formula, symmetry, theory, result
In₄RhMg, Pmma, r2SCAN, density of states at the Fermi level 0.30 per eV per atom
Ir₃RhSr₂Si₄, P4̄m2, r2SCAN, product of resistivity and electron mean free path along the least favourable axis 61.2 ×10⁻¹⁶ Ω m²
Sc3TiNb3N8, R-3m, r2SCAN, absorption cross section per unit volume of a small sphere in water from 400 to 700 nm 18 μm²/μm³; absorption cross section per unit volume of a small sphere in water from 700 to 1350 nm 14 μm²/μm³
Ta₂CuO₆, Immm, r2SCAN, n-type DOS effective mass 2.0 m_e; effective density of states in the conduction band at 300 K 7.3e+19 cm⁻³; CB1–CB2 separation within the CBM spin channel 0.09 eV; hole effective mass mp* 2.6 m_e; valence band DOS mass 3.7 m_e; valence band effective density of states Nv at 300 K 1.8e+20 cm⁻³
SnInCo₂O₆, R3, r²SCAN+U, VBM offset between the two spin channels 0.05 eV; onset of opposite-spin states above the bottom of the conduction band 0.08 eV
Rh₄RuNi, Pmmm, r²SCAN+SOC, μ_orb of Ni (spins ∥ b) 0.060 Bohr magnetons; orbital moment μL of Ni for spins parallel to the c axis 0.054 Bohr magnetons
U₃MgTl₄Te₈, R3̄m, r²SCAN+rVV10, per-atom electron population of the occupied Tl(6s) states 1.9; centre of gravity of the occupied Tl 6s states with respect to the Fermi energy -5.39 eV; per-atom electron population of the occupied Tl(6p) states 1.0; per-atom electron population of the occupied U(6d) states 2.2; per-atom electron population of the occupied U(5f) states 3.1; centre of gravity of the occupied U 5f states with respect to the Fermi energy -0.68 eV
Sn₄AuCa₅, P4/mmm, r2SCAN, 3d-projected local density of states at the Fermi level per eV per calcium atom 0.26; 5d-projected local density of states at the Fermi level per eV per gold atom 0.034; 5s-projected local density of states at the Fermi level per eV per tin atom 0.050; 5p-projected local density of states at the Fermi level per eV per tin atom 0.40